First-principles data

When B–N bond scission of BN* to B* + N* over the Al/Rh termination of RhAl(110) is calculated with harmonic transition-state theory on optB88-vdW//rev-vdW-DF2 (remark: the same calculation in rev-vdW-DF2 missed its lab check on barriers), the log10(k_f/s⁻¹) at 200 °C is -5.6, the log10(k_f/s⁻¹) at 300 °C is -2.3, the log10(k_f/s⁻¹) at 400 °C is 0.0 and the 300 °C reverse rate constant per site at unit coverages, log10(k/s⁻¹) is 5.5.
When dissociation of adsorbed HN(CH₃)₂ into N(CH₃)₂* and H* on Si-terminated NbSi₂(101̄2) is calculated with harmonic transition-state theory on RPBE//rev-vdW-DF2, the log10(k_f/s⁻¹) at 200 °C is 3.4, the log10(k_f/s⁻¹) at 300 °C is 5.0, the log10(k_f/s⁻¹) at 400 °C is 6.2, the 300 °C reverse rate constant per site at unit coverages, log10(k/s⁻¹) is 2.5 and the log10 of the fraction of gas-phase collisions with the surface that lead to reaction at 300 °C is -8.4.